First-principles data

According to PBE0-D3(BJ) on r2SCAN+rVV10 geometries, one Kr atom in carbon-bridged OSG (SiCOH) with bridging CH₂:O = 1:3 (model Si₃₂C₁₆O₄₈H₃₂) (min.-energy site, 1 cell, d(center–nearest atom) = 2.76 Å in pristine glass, min. contact d(Kr···H) = 2.89 Å) (remark: not checked against measurements; the glass is a bond-switching model) has a solution energy (from the free gas, negative if bound) of -0.31 eV.

According to r2SCAN+rVV10 on r2SCAN geometries, an Ir atom dissolved interstitially in amorphous HfO₂ (q = +3, midgap Fermi level, mean over the most stable site in each supercell) (remark: not checked against measurements; a learned potential made the glass; the glass settled further in some cells) has a solution energy (against bulk Ir) of 3.79 eV and a solution energy (against a free Ir atom) of -3.79 eV.

At the PBEsol on r2SCAN geometries level, an interstitial Mn atom (Mnᵢ) in titanium aluminum nitride TiAlN₂ in I4₁/amd (ordered alloy) (remark: not checked against measurements) shows a solution energy (against bulk Mn) of 7.34 eV.

At the optB86b-vdW on r2SCAN geometries level, Co on N's site in Ti2N in P42/mnm (rich limits set by the pure elements or spontaneous vacancies, ignoring other compounds) (remark: not checked against measurements) shows a solution energy (Ti-rich, Co from bulk Co) of 1.75 eV and a solution energy (N-rich, Co from bulk Co) of 6.10 eV.

According to RPBE on r2SCAN geometries, a Cu substitutional on C (CuC) in titanium aluminum carbide Ti₂AlC in P6₃/mmc (remark: not checked against measurements) has a solution energy (against bulk Cu and diamond) of 5.53 eV.

At the HSE06 on r2SCAN geometries level, an extra potassium atom in sp² amorphous BN (q = +1, midgap Fermi level, mean over the most stable site in each supercell) (remark: not checked against measurements; the glass is a bond-switching model; the guest binds to a flaw of the glass in some cells; the glass settled further in some cells) shows a solution energy (against a free K atom) of -2.82 eV.

At the optB86b-vdW on r2SCAN geometries level, a Co substitutional on N (CoN) in molybdenum nitride MoN in Pnma (chemical potentials bounded by the elemental phases or spontaneous vacancy formation, competing compounds not considered) (remark: not checked against measurements; the perfect host can distort, which makes this less sure) shows a solution energy (Mo-rich, Co from bulk Co) of 3.07 eV and a solution energy (N-rich, Co from bulk Co) of 4.15 eV.

At the RPBE on rescaled r2SCAN geometries level, the V_Sc–Ar complex in intermetallic Al₃Sc in Pm3̄m (Ar coordinated by 12 Al, vacancy formation energy included, Ar referenced to Ar gas and removed Sc to elemental Sc) (remark: not checked against measurements) shows a solution energy (without zero-point energy) of 6.22 eV and a solution energy (with zero-point energy from r2SCAN) of 6.26 eV.